Computed values

Crystal & Symmetry & Functional & Photodiode electron mobility μ$_n$ [cm2/V·s] & Hole mobility in the photodiode [cm2/V·s] \\
\hline
Rb$_8$SnO$_6$ & P6$_3$cm & AMSET (on r²SCAN's bands) & 21.5 & 0.1 \\
Sb$_2$S$_3$ & Pnma & AMSET (on r²SCAN's bands) & 24.0 & 30.2 \\